Task: estimate the derived from displacements and Berry phases for the dielectric response (r2SCAN+U) result for CaCoGe2O6 in C2/c.
Answer: lowest polar phonon frequency 123 cm^-1

Q: What does HSE06+D3 give for CuHgInTe3 in Cm?
A: The magnetic moment per atom is 0.00 μB/atom.

Q: What does Boltzmann equation in the hybrid HSE06 give for the copper mercury aluminum telluride CuHg2AlTe4 in I-4 (temperature: 300)?
A: The average lattice thermal conductivity at room temperature from the Boltzmann transport equation (HSE06) is 1.51 W/(m K), the κL along the lowest-κL direction (HSE06, 300 K) is 1.49 W/(m K), the ratio of the largest to the smallest principal lattice thermal conductivity at room temperature calculated with the HSE06 hybrid functional is 1.06, the mean phonon Γ/ω (HSE06, 300 K) is 3.4 % and the κC/(κP + κC) at room temperature (phonon BTE, HSE06) is 4.32 %.

Task: estimate the r2SCAN result for Li2BaGeSe4 in I-42m.
Answer: magnetic moment per atom 0.00 μB/atom